First-principles data

At the DFT (r2SCAN) level, NaYF4 in I41/amd shows a shear modulus μ of 36 GPa and a Young's modulus E of 94 GPa.
According to DFT (r2SCAN), LuOsB2 in #62 has a shear modulus μ of 141.9 GPa and a Young's modulus E of 353 GPa.
According to DFT (r2SCAN), ReRu4B5 in #38 has a shear modulus μ of 190 GPa and a Young's modulus E of 478 GPa.
According to DFT (r2SCAN), VMnGe2 in #4 has a shear modulus μ of 73.2 GPa and a Young's modulus E of 179 GPa.
At the DFT (r2SCAN) level, perovskite EuVO3 shows a shear modulus μ of 99 GPa and a Young's modulus E of 254 GPa.
According to DFT (r2SCAN), TiGeO4 in #65 has a shear modulus μ of 134 GPa and a Young's modulus E of 338 GPa.
According to DFT (r2SCAN), LaTa2Si2C in #123 has a shear modulus μ of 102 GPa and a Young's modulus E of 253 GPa.
According to DFT (r2SCAN), AcNi2Sn2 in #12 has a shear modulus μ of 33 GPa and a Young's modulus E of 87 GPa.
At the DFT (r2SCAN) level, ScZnGa in #194 shows a shear modulus μ of 68.1 GPa and a Young's modulus E of 163 GPa.
At the DFT (PBE) level, Si3B7C3P7 in #160 shows a shear modulus μ of 157 GPa and a Young's modulus E of 362 GPa.
At the r²SCAN+rVV10 level, thallium bismuth ditelluride in #166 shows a shear modulus μ of 20 GPa and a Young's modulus E of 51 GPa.
According to r²SCAN+rVV10, Ag2Pb3Se4 in #166 has a shear modulus μ of 23 GPa and a Young's modulus E of 62 GPa.
At the DFT (r2SCAN) level, SrPd2Hg in #194 (spin-unpolarized) shows a shear modulus μ of 24 GPa and a Young's modulus E of 61 GPa.
According to DFT (r2SCAN), CrNiP4 in P21212 (no spin) has a shear modulus μ of 111 GPa and a Young's modulus E of 268 GPa.
According to DFT (r2SCAN), MgAgAu in #194 has a shear modulus μ of 19.8 GPa and a Young's modulus E of 55 GPa.
According to DFT (r2SCAN), SrCaSn in #62 has a shear modulus μ of 21.7 GPa and a Young's modulus E of 53 GPa.
According to DFT (r2SCAN), MgHfS3 in #70 has a shear modulus μ of 35 GPa and a Young's modulus E of 86 GPa.
According to DFT (r2SCAN), ThB6 in Pm-3m (no spin) has a shear modulus μ of 127 GPa and a Young's modulus E of 315 GPa.
According to DFT (r2SCAN), aluminium trifluoride in #65 has a shear modulus μ of 72.4 GPa and a Young's modulus E of 179 GPa.
According to DFT (r2SCAN), NbPtSi in Pnma has a shear modulus μ of 90.2 GPa and a Young's modulus E of 239 GPa.
At the DFT (r2SCAN) level, AlTiTaO6 in #3 shows a shear modulus μ of 109 GPa and a Young's modulus E of 282 GPa.
According to DFT (r2SCAN), Lu4Ta3Os9 in #221 has a shear modulus μ of 111 GPa and a Young's modulus E of 286 GPa.
According to DFT (r2SCAN), Ba2Ni3Pd12Ag2 in #166 has a shear modulus μ of 41 GPa and a Young's modulus E of 110 GPa.
According to DFT (r2SCAN), GdRhO3 in #63 has a shear modulus μ of 93.3 GPa and a Young's modulus E of 244 GPa.